Calculated properties

| Formula | Method | Valence band lineup (InP measured from BaTiO3) [eV] | Conduction band lineup (InP measured from BaTiO3) [eV] |
|---|---|---|---|
| F-43m InP(110) on Amm2 BaTiO3(100), fit 2 | r2SCAN+rVV10 with HSE06 band edges | 2.04 | -0.0892 |